Simulation summary

When a (001)-oriented surface of clinopyroxene GeMgO<sub>3</sub> (space group C2/c) (film thickness 10.3 Å) is calculated with PBE+D3(BJ), the electron affinity is 4.7 eV.
When a neutral P-on-Ga antisite (site 2 of 5) in Ga5AlP6 (space group P3m1) (36-atom cell, from the pure elements) is calculated with SevenNet-0 (machine-learned potential), the defect formation energy is 1.3 eV.
We ran DFT-PBE on a neutral Si vacancy (next to 3 Ge and 1 Sn) in Sn3Ge3Si4 (space group Cm) (30-atom cell) and found that its mean outward shift of the defect site's first shell of neighbours is -0.271 Å and its largest shift of a host atom is 0.746 Å.
When Bi replacing Pb in rhombohedral C<sub>2</sub>PbSi (space group R3m) (1 in every 7, with -1% equibiaxial strain parallel to (0001) in the ordered crystal's frame) is calculated with DFT-PBE, the lattice constant a is 3.384 Å, the lattice constant c is 17.26 Å, the mean distance from the doped site to its 4 nearest neighbours is 2.258 Å and the change in volume per atom is 1.103 %.